Computed values

formula	symmetry	system	theory	remark	net magnetic moment [μB per atom]	experiment
RuCo	R-3m	-	WC	not the ground state	0.4	-
CdMnSSe	P3m1, No. 156	↑↓↑↓ spin stacking of (10-10) planes	GGA-PBE	-	0.0	-
Fe3Ni3C2	C2	-4.5% uniaxial strain along [001], other dimensions held	GGA-PBEsol	-	0.7	-
MnPS3	C2/m, No. 12	+3.6% shear, axes [010] and [100]	rev-vdW-DF2	-	0.0	-
strontium zirconium ruthenium oxide Sr2ZrRuO6	C2/m, No. 12	-	GGA-PBE	-	0.2	-
Fe2Co3Ni3	P-4m2	-2.4% biaxial strain in the (001) plane, other dimensions held	GGA-PBE	-	1.5	-
intermetallic IrAg	R-3m, No. 166	-	GGA-PBEsol	-	0.0	-
intermetallic Fe2Co2Au3	I4mm, No. 107	-	DFT-LDA	-	1.3	-
B20 MnSi	P213	-	r2SCAN meta-GGA	-	1.0	saturation moment per atom 0.2 μB (below Curie temperature)
intermetallic FePtNi6	Pmm2, No. 25	(010) plane strained biaxially by +2%	SCAN	-	1.0	-
intermetallic Co4Ni3Cu	Pmmm, No. 47	under 6 GPa pressure	DFT-LDA	-	1.0	-
manganese cobalt fluoride MnCoF4	Cmm2, No. 35	-	revPBE	-	0.0	-
body-centered cubic Ni	-	-	DFT-LDA	-	0.4	Ni (bcc, Im-3m): saturation moment per atom 0.52 μB (film under 3.5 nm thick on GaAs(001))
Nb3Co3GeSi2	P-6, No. 174	-	r2SCAN meta-GGA	-	0.2	-
zirconium manganese telluride Zr6MnTe2	P-62m, No. 189	ε_biax = +3% in the (10-10) plane, all other strains zero	GGA-PBE	-	0.2	-
intermetallic MnFeCo	I4mm, No. 107	-	vdW-DF-cx	doubtful	0.3	-
potassium iron fluoride KFeF3	Pm-3m, No. 221	-	GGA-PBEsol	not the ground state	0.0	-
Gd2OSe2	Pnma, No. 62	-	GGA-PBEsol	-	2.8	-
Na4Eu2GeAs4	Cc, No. 9	-	PBE+U	-	0.6	-
ilmenite-type MnSnO3	-	-	HSE03	-	0.0	-
Li2FeSiO4	Pmn2_1, No. 31	-	r2SCAN meta-GGA	-	0.5	-
MnCoOS	Cm, No. 8	ε_[010] = +2%, uniaxial	PBE+D2	-	0.0	-
K2FeC2O6	Fdd2, No. 43	-	r2SCAN meta-GGA	-	0.0	-
calcium copper iron fluoride CaCuFeF7	C2/c, No. 15	-	r2SCAN meta-GGA	-	0.0	-